| formula | symmetry | case | method | remark | net spin moment [Bohr magnetons per atom] |
|---|---|---|---|---|---|
| tetragonal RuCoGa$_{2}$ | P4/mmm, no. 123 | in the RuPtGa$_{2}$ lattice | PBEsol+SOC | - | 0.07 |
| cubic Ni$_{2}$SiO$_{4}$ | Fd-3m, no. 227 | under biaxial strain of -1.5% in the (111) plane | TPSS | - | 0.57 |
| rhombohedral Co$_{3}$Ag$_{3}$O$_{4}$ | R-3m, no. 166 | - | PBEsol+SOC | not the ground state | 0.76 |
| tetragonal MnFeAl | P4/nmm, no. 129 | - | r2SCAN | doubtful: it relaxed to a cell whose proportions differ from the given one's by over 8% | 1.44 |
| monoclinic CoInO$_{4}$ | P2$_{1}$/c, no. 14 | in the IrInO$_{4}$ lattice | HSE06 | - | 0.33 |
| tetragonal Nb$_{5}$Fe | P4/mmm, no. 123 | under biaxial strain of +1.6% in the (001) plane | HSE06 | - | 0.08 |
| Sc2CoAg | P4/mmm | - | PBEsol | doubtful | 0.09 |
| trigonal Ba$_{2}$TiMnSe$_{6}$ | P-3m1, no. 164 | under biaxial strain of +2.25% in the (0001) plane | PBEsol | not the ground state | 0.28 |
| tetragonal Cs$_{2}$RuClBr$_{5}$ | I4mm, no. 107 | - | HSE06 | - | 0.22 |
| hexagonal Mn$_{2}$Ge | P6$_{3}$/mmc, no. 194 | under biaxial strain of -0.5% in the (0001) plane | r²SCAN+SOC | - | 2.13 |
| cubic Ni$_{2}$Si | Fm-3m, no. 225 | in the Ir$_{2}$Si lattice | r2SCAN | - | 0.13 |
| Fe3PdC | Pm-3m | - | r2SCAN | - | 1.75 |
| rhombohedral MgCrH$_{6}$ | R-3, no. 148 | - | LDA | - | 0.25 |
| tetragonal AgMn$_{2}$AlO$_{4}$ | I-42m, no. 121 | - | mBEEF | not the ground state | 1.25 |
| PdNi2Ga | P4/mmm | -0.8% biaxial strain in the (110) plane | r2SCAN | - | 0.23 |
| trigonal MnNi$_{3}$Ga$_{2}$ | P-3m1, no. 164 | under biaxial strain of -0.75% in the (0001) plane | r²SCAN+rVV10 | - | 0.76 |